## alpha-Ti (P63/mmc), (10-10) surface, 20.1 Å film
LDA results
work function: 3.93 eV
expt.: Ti (P63/mmc): work function = 4.1 eV (polycrystal, preferred literature value)

## Ru2CuAl6 (C2/m), (100) facet, 16.7-Å-thick slab
PBEsol results
work function: 3.98 eV

## WC-type tungsten mononitride, (11-20) facet, 5.7-Å-thick slab
LDA results
work function: 4.76 eV
expt.: WN (phase not stated): work function = 5 eV

## CoNiSi2 (P4/mmm), (110) facet, 5.9-Å-thick slab
PBEsol results
surface energy: 1.03 J/m²

## ZrCo2 (Fd-3m), neutral N interstitial defect (N(i)), Co-rich environment, 24 atoms per supercell
PBEsol results
defect formation energy: -0.34 eV

## rhombohedral LaAlO3 (R-3c), neutral Al vacancy, 40-atom cell, from the pure elements
PBEsol results
defect formation energy: 12.45 eV

## K3Mg2CdF9 (P-3m1)
PET-MAD-S 1.6 (machine-learned potential) results
volume: 13.8 Å³ per atom

## In2S2Se (Cc), S-site Br (Br(S)) (site 2 of 2), Br doping level: 25%
PBE results
remark: doubtful
density of states within about 0.4 eV of the Fermi level: 0.316 states/eV per atom

## Fe3Sn (Fm-3m), (110) facet, 4.2-Å-thick slab
PBEsol results
mean distance to the nearest neighbour: 2.454 Å
distance between the film's outermost nuclei: 2.896 Å
shortest distance between two atoms: 2.369 Å

## SnPbSSe, two-dimensional (2D) nanosheet
rSCAN results
remark: doubtful: it includes the strain energy of another functional's geometry
energy of mixing from Sn2SSe and Pb2SSe as such sheets: -3.796 meV/atom

## delafossite copper indium oxide, -2% biaxial strain in the (0001) plane
TPSS results
calculated widest gap near the Fermi level: 0.266 eV
calculated gap between filled and empty levels: 0.266 eV

## phenacite-type germanium nitride, (0001) facet, 4.7-Å-thick slab
PET-OMAD-S (machine-learned potential) results
surface energy: 2.17 J/m²